## otherwise H-covered Si(111), reaction CH3* + H* → CH4(g) (recombinative desorption) at two neighbouring top atoms (Ge-CH3 and Ge-H), 1.15 nm² cell
transition-state theory on RPBE//r2SCAN+rVV10 results
remark: r2SCAN+rVV10 missed its lab check on barriers; a state with two lone dangling bonds may have a lower, spin-polarized form
log10(k/s⁻¹) at 400 °C: -4.3
log10(k/s⁻¹) at 600 °C: -0.3
log10(k/s⁻¹) at 800 °C: 2.3
log10(k/s⁻¹) at 1000 °C: 4.0

## a-SiO2 at a surface coverage of 4.1 OH/nm², reaction O-H* + SiH3Me → O-SiH2Me* + H2 (first ligand exchange), simulation cell of area 1.45 nm²
transition-state theory on rev-vdW-DF2//r2SCAN+rVV10 results
remark: r2SCAN+rVV10 missed its lab check on barriers; one patch of a glass that a learned potential made
log10 k for the surface reaction of the adsorbed reactant (k in s⁻¹, 300 °C): -0.6
log10 k for the surface reaction of the adsorbed reactant (k in s⁻¹, 400 °C): 1.1

## otherwise H-covered Si(001)-2×1, strained by −1.5% in its plane, reaction Cl* + H* → HCl(g) (recombinative desorption; both atoms leave one Si atom) with both atoms from the first of two neighbouring top atoms that aren't dimerised (SiH-Cl and SiH-H), 2.29 nm² cell
transition-state theory on ωB97M-V//r2SCAN+rVV10 with a CCSD(T) cluster correction results
remark: r2SCAN+rVV10 missed its lab check on barriers
log10(k/s⁻¹) at 400 °C: -7.5
log10(k/s⁻¹) at 600 °C: -2.5
log10(k/s⁻¹) at 800 °C: 0.6
log10(k/s⁻¹) at 1000 °C: 2.7